DFT results

| Crystal | Case | Theory | Remark | Initial mean ICOHP of intact Mo–Mo backbonds, surface Mo later bonded to 1 added Cl [eV] | Bond-averaged ICOHP for intact back bonds from surface Mo with 1 added Cl to neighboring Mo, after modification [eV] |
|---|---|---|---|---|---|
| bare Mo(110) following chlorine adsorption, 7.2 × 10¹⁴ cm⁻² Cl added | 0.84 nm² cell | r2SCAN+rVV10 | from a provisional projection | -2.27 | -2.21 |